Calculated properties

alpha-quartz SiO2 in P3221, Al on Si's site next to a vacancy of O, charge +1, C1 symmetry | HSE06 at r²SCAN's lattice | mean distance from Al to 3 O neighbours (for the defect's Al) 1.672 Å
InGaZnO₄ (IGZO) in No. 10, Al incorporated on the Ga sublattice (Al_Ga), ordered rows of Ga and Zn, defect charge 0, Cs point symmetry | PBEsol at r²SCAN's lattice | mean distance from Al to 3 O neighbours (for the defect's Al) 1.827 Å